{"compound": "La4Zn4AsP3", "space_group": "Imm2, No. 44", "method": "PET-OMat-S (machine-learned potential)", "bulk modulus [GPa]": 75}